First-principles data

GGA-PBEsol predicts that the Ta-Nb-Al compound TaNbAl6 (Cmmm) has an avg. distance from Nb to its 12 NNs of 2.813 Å.